First-principles data

LAK on r²SCAN geometries gives a Zn atom (bonded to 4 O; 2.85 Å from the defect) at an O vacancy holding two H (charge +2; as one H on metal and a hydroxyl; the missing O was bonded to 3 In and 1 Zn; nearest metals In at 1.8 Å, Zn at 2.0 Å, In at 2.4 Å, In at 2.6 Å and Ga at 3.5 Å) in amorphous InGaZnO₄ (a-InGaZnO₄) (remark: such values missed their lab check; a learned potential made the glass; includes a lasting rearrangement of the glass; the sign means little, as η is near 1) a quadrupole coupling C_Q of ⁶⁷Zn of -9.0 MHz.

r²SCAN gives a Zn atom (bonded to 5 O; to 4 O without the defect; 2.44 Å from the defect) at interstitial H (charge -1; as a hydroxyl; nearest metals Zn at 2.4 Å, Zn at 2.5 Å, Zn at 2.6 Å, In at 2.8 Å and Zn at 3.1 Å) in amorphous In-Ga-Zn oxide (In:Ga:Zn = 1:1:2) (remark: such values missed their lab check; a learned potential made the glass; it may ionize in a larger cell; metals trap two of the electrons, and in HSE06 such forms are almost never as stable as charge +1) a quadrupole coupling C_Q of ⁶⁷Zn of -19.3 MHz and a field-gradient asymmetry η of 0.19.

LAK on r²SCAN geometries gives a Zn atom (bonded to 4 O; 2.73 Å from the defect) at an O vacancy holding one H (charge -1; as H on metal; the missing O was bonded to 1 Ga and 2 Zn; nearest metals Zn at 1.8 Å, Zn at 2.1 Å, Zn at 2.7 Å, Zn at 2.7 Å and Ga at 2.9 Å) in amorphous ternary oxide containing gallium and zinc in a mole ratio of 1 to 5 (remark: such values missed their lab check; a learned potential made the glass; metals trap two of the electrons, and in HSE06 such forms are almost never as stable as charge +1) a quadrupole coupling C_Q of ⁶⁷Zn of 22.0 MHz.

r²SCAN with semicore states gives a Zn atom (bonded to 4 O at 1.89 to 2.04 Å) in non-crystalline In–Ga–Zn oxide with [In]:[Ga]:[Zn] = 1:1:4 (defect-free, quenched sample 1) (remark: such values missed their lab check; a learned potential made the glass) a quadrupole coupling C_Q of ⁶⁷Zn of 38.4 MHz.

HSE06 on r²SCAN geometries gives a Zn atom (bonded to 5 O at 1.93 to 2.29 Å) in non-crystalline In–Ga–Zn oxide with [In]:[Ga]:[Zn] = 5:1:6 (defect-free, quenched sample 2) (remark: such values missed their lab check; a learned potential made the glass) a quadrupole coupling C_Q of ⁶⁷Zn of 18.1 MHz.

LAK on r²SCAN geometries predicts that a Zn atom (bonded to 4 O; 2.63 Å from the defect) at an O vacancy (charge +2; the missing O was bonded to 2 In and 1 Ga; nearest metals In at 2.3 Å, In at 2.3 Å, Ga at 2.4 Å, Zn at 2.6 Å and Zn at 3.4 Å) in non-crystalline In–Ga–Zn oxide with [In]:[Ga]:[Zn] = 4:2:3 (remark: such values missed their lab check; a learned potential made the glass) has a quadrupole coupling C_Q of ⁶⁷Zn of 21.1 MHz.

r²SCAN predicts that a Zn atom (bonded to 4 O; to 5 O without the defect; 3.89 Å from the defect) at an O vacancy holding one H (charge -1; as H on metal; the missing O was bonded to 1 Ga and 3 Zn; nearest metals Ga at 1.8 Å, Zn at 1.9 Å, Zn at 2.2 Å, Zn at 2.6 Å and Zn at 3.3 Å) in non-crystalline In–Ga–Zn oxide with [In]:[Ga]:[Zn] = 1:3:6 (remark: such values missed their lab check; a learned potential made the glass; metals trap two of the electrons, and in HSE06 such forms are almost never as stable as charge +1) has a quadrupole coupling C_Q of ⁶⁷Zn of -16.9 MHz and a field-gradient asymmetry η of 0.69.

HSE06 on r²SCAN geometries predicts that a Zn atom (bonded to 4 O; 3.65 Å from the defect) at an O vacancy holding one H (charge -1; as H on metal; the missing O was bonded to 2 Ga and 2 Zn; nearest metals Ga at 1.5 Å, Ga at 1.6 Å, Zn at 1.9 Å, Zn at 2.4 Å and Zn at 2.9 Å) in amorphous ternary oxide containing gallium and zinc in a mole ratio of 1 to 1 (remark: such values missed their lab check; a learned potential made the glass; metals trap two of the electrons, and in HSE06 such forms are almost never as stable as charge +1) has a quadrupole coupling C_Q of ⁶⁷Zn of -22.9 MHz.